Calculations on TlPbBr3 [Cmcm] with r2SCAN+rVV10 yield an elastic shear modulus of 8 GPa and a modulus of elasticity of 21 GPa.

Calculations on CuGaO(PO4) [C2/m] with r²SCAN yield an elastic shear modulus of 41 GPa and a modulus of elasticity of 105 GPa.

With r²SCAN, we obtain for Li6BeSiH4 [I4/mmm] an elastic shear modulus of 39 GPa and a modulus of elasticity of 86 GPa.

Calculations on Ba2NiC2Te [P2/c] with r2SCAN+rVV10 yield an elastic shear modulus of 17 GPa and a modulus of elasticity of 46 GPa.

With r²SCAN, we obtain for Sc2NiGa8 [P4/mmm] an elastic shear modulus of 45.2 GPa and a modulus of elasticity of 117 GPa.

With r²SCAN, we obtain for Na2AgCl3 [I4/mmm] an elastic shear modulus of 14.6 GPa and a modulus of elasticity of 38 GPa.

Calculations on Li2WO4 [C2/c] with r²SCAN yield an elastic shear modulus of 13.7 GPa and a modulus of elasticity of 33 GPa.

With r²SCAN, we obtain for NbPtSi [Pnma] an elastic shear modulus of 90.2 GPa and a modulus of elasticity of 239 GPa.

With r2SCAN+rVV10, we obtain for CsRbNaSb [F-43m] an elastic shear modulus of 5 GPa and a modulus of elasticity of 15 GPa.

With r2SCAN+rVV10, we obtain for TlMgCl3 [Pm-3m] an elastic shear modulus of 23.2 GPa and a modulus of elasticity of 59 GPa.

With r²SCAN, we obtain for KNa2Sb [Fm-3m] an elastic shear modulus of 15.2 GPa and a modulus of elasticity of 37 GPa.

Calculations on Co2MnCrO6(OH)2 [P1] with r²SCAN yield an elastic shear modulus of 145 GPa and a modulus of elasticity of 358 GPa.

With r²SCAN, we obtain for CoAlSi [I4/mmm] an elastic shear modulus of 98 GPa and a modulus of elasticity of 243 GPa.

Calculations on Pd2RhTe2 [Cmcm] (NM calculation) with r²SCAN yield an elastic shear modulus of 29 GPa and a modulus of elasticity of 81 GPa.

With r2SCAN+rVV10, we obtain for greenockite (CdS) an elastic shear modulus of 16 GPa and a modulus of elasticity of 44 GPa. In the lab, it shows a shear modulus of 15 GPa (hexagonal, 293 K, polycrystal average from single-crystal data) and a Young's modulus of 45 GPa.

Calculations on CaSiN2 [I-42d] with r2SCAN+rVV10 yield an elastic shear modulus of 85 GPa and a modulus of elasticity of 216 GPa.

Calculations on Rb2VCl4F [P4/mmm] with r2SCAN+U yield an elastic shear modulus of 12 GPa and a modulus of elasticity of 31 GPa.

Calculations on NiFeO3(OH) [Pc] with r2SCAN+rVV10 yield an elastic shear modulus of 101 GPa and a modulus of elasticity of 259 GPa.

Calculations on ReNF [Pnma] with r²SCAN yield an elastic shear modulus of 74 GPa and a modulus of elasticity of 188 GPa.

Calculations on Ca2NpF8 [I4/mmm] with r²SCAN yield an elastic shear modulus of 27 GPa and a modulus of elasticity of 71 GPa.

Calculations on Cs2CeF6 [Fm-3m] with r²SCAN yield an elastic shear modulus of 4 GPa and a modulus of elasticity of 10 GPa.

With r²SCAN, we obtain for RbIn2SbO6 [P1] an elastic shear modulus of 25 GPa and a modulus of elasticity of 64 GPa.

With r2SCAN+rVV10, we obtain for KYTi2Te6 [P-31m] an elastic shear modulus of 11 GPa and a modulus of elasticity of 28 GPa.

With r2SCAN+U, we obtain for monoclinic FeNbO4 [P2/c] an elastic shear modulus of 79.2 GPa and a modulus of elasticity of 210 GPa.

With PBE, we obtain for beta1-NiZn an elastic shear modulus of 63 GPa and a modulus of elasticity of 166 GPa.

Calculations on TaRu3C [Pm-3m] with r²SCAN yield an elastic shear modulus of 157.9 GPa and a modulus of elasticity of 405 GPa.

With r2SCAN+rVV10, we obtain for alpha-SnO an elastic shear modulus of 30 GPa and a modulus of elasticity of 74 GPa.

With r²SCAN, we obtain for CoPtBe2 [I4/mmm] an elastic shear modulus of 125 GPa and a modulus of elasticity of 316 GPa.

With r²SCAN, we obtain for Ni3CuN [Pm-3m] an elastic shear modulus of 81 GPa and a modulus of elasticity of 215 GPa.

Calculations on FeNiGe [P-62m] with r²SCAN yield an elastic shear modulus of 65 GPa and a modulus of elasticity of 172 GPa.

With r²SCAN, we obtain for Na2CdGe [P6_3/mmc] an elastic shear modulus of 23.4 GPa and a modulus of elasticity of 56 GPa.

Calculations on Ni3Be [P4/mmm] with r²SCAN yield an elastic shear modulus of 109 GPa and a modulus of elasticity of 279 GPa.